Computed values

When K2SeO in P-6m2 is calculated with GGA-PBE (remark: doubtful), the hole mass (harmonic mean over directions) is 2.260 m_e.